Ba5Au2In (I4/mcm) by r2SCAN => Ba 5p PDOS per atom integrated over occupied states 6.0, barycentre of the filled part of the Ba 5p band referenced to the Fermi energy -14.50 eV, Au 5d PDOS per atom integrated over occupied states 9.8, barycentre of the filled part of the Au 5d band referenced to the Fermi energy -4.69 eV, In 5s PDOS per atom integrated over occupied states 1.7, barycentre of the filled part of the In 5s band referenced to the Fermi energy -4.94 eV
Zr6FeRu5 (Immm) by r2SCAN => ħω_p 3.24 eV, root-mean-square Fermi velocity 4.66 ×10⁵ m/s, ρ0 × λ 24.8 ×10⁻¹⁶ Ω m², lowest plasma frequency ωp 3.19 eV, maximum plasma frequency 3.28 eV, resistivity–mean free path product along the best axis 23.7 ×10⁻¹⁶ Ω m²
Ta3Se2S4 (P3m1) by r2SCAN+rVV10 => density 7.25 g/cm3
HfTa4Mn5 (P4/mmm) by r2SCAN => ε″ (interband, 0.5 eV) 17, ε″ (interband, 0.75 eV) 13, ε″ (interband, 1 eV) 12, ε″ (interband, 1.25 eV) 13, ε″ (interband, 1.5 eV) 20, ε″ (interband, 2 eV) 34